Calculations on a (001) film of NiSi (about 8 Å thick, with Ge for the outermost Si) with WC yield a density of states N(E) averaged over approximately E_F ± 0.2 eV of 0.395 states/eV per atom. Calculations on the (110) surface of MgTe in F-43m (16.1 Å film) with rSCAN yield an electron affinity (EA) of 3.2 eV. Measurements on BaO (Fm-3m) find a bulk modulus of 66.2 GPa (halite, isothermal). Calculations on rock-salt BaO in Fm-3m with MACE-MPA-0 (machine-learned potential) yield a compression modulus of 64 GPa. Calculations on an Al-for-In substitution (Al_In) (next to 1 As and 3 P) in In2Ga4P3As3 in #1 (1 in 6) with GGA-PBEsol yield a calculated maximum bandgap in the neighbourhood of the Fermi energy of 0.683 eV and a calculated gap between the highest occupied and lowest unoccupied levels of 0.683 eV.